DFT results

HISS gives F occupying the oxygen site in underdense a-InGaZnO₄ (ρ = 5.24 g cm⁻³) (in place of an O atom that had two Ga neighbors at 1.84 and 1.84 Å and one Zn neighbor at 2.04 Å) (remark: a learned potential made the glass; not checked against measurements; one site in one model; the ion has left its site, so it's more like an interstitial near a neutral vacancy) an E_CBM - E(1+/1-) of -0.17 eV.